Simulation summary

ZnAs2Te (#160) (-0.5% biaxial strain in the (0001) plane) was studied in rev-vdW-DF2, where its harmonic mean of the directional hole effective masses equals 0.221 mₑ, its strain energy per atom equals 0.454 meV per atom and its average in-plane stress (tensile positive) equals -0.518 GPa. C4H6N6O3 (#15) was studied in r2SCAN meta-GGA, where its harmonic mean of the directional hole effective masses equals 4.100 mₑ.